{"formula": "NaAgFe2O3", "sg": "P212121", "xc": "PBE+U", "computed gap between filled and empty bands at the mesh's k-points, which can be wider than the band gap (0 if under 0.1 eV) [eV]": 0.22}
{"formula": "Gd3Cu8Pb4", "sg": "P63mc", "xc": "PBE+U", "computed gap between filled and empty bands at the mesh's k-points, which can be wider than the band gap (0 if under 0.1 eV) [eV]": 0.00}
{"formula": "spinel cobalt ferrite", "xc": "r2SCAN meta-GGA", "computed gap between filled and empty bands at the mesh's k-points, which can be wider than the band gap (0 if under 0.1 eV) [eV]": 0.00}
{"formula": "Ag2VAlO4", "sg": "Imma, no. 74", "xc": "PBE+U", "computed gap between filled and empty bands at the mesh's k-points, which can be wider than the band gap (0 if under 0.1 eV) [eV]": 0.54}
{"formula": "Tl4MnO4", "sg": "P-1, no. 2", "xc": "r2SCAN meta-GGA", "computed gap between filled and empty bands at the mesh's k-points, which can be wider than the band gap (0 if under 0.1 eV) [eV]": 0.47}
{"formula": "GdNi8As2P3", "sg": "Pmmn, no. 59", "xc": "PBE+U", "computed gap between filled and empty bands at the mesh's k-points, which can be wider than the band gap (0 if under 0.1 eV) [eV]": 0.00}
{"formula": "Sr2Ni2GeO7", "sg": "P21", "xc": "r2SCAN meta-GGA", "computed gap between filled and empty bands at the mesh's k-points, which can be wider than the band gap (0 if under 0.1 eV) [eV]": 1.17}
{"formula": "K6CoO4", "sg": "P63mc, no. 186", "xc": "r2SCAN meta-GGA", "computed gap between filled and empty bands at the mesh's k-points, which can be wider than the band gap (0 if under 0.1 eV) [eV]": 0.38}